{"formula": "rhombohedral CsAcSeS", "sg": "R3m, No. 160", "xc": "r2SCAN+rVV10", "volume [Å³ per atom]": 36.4}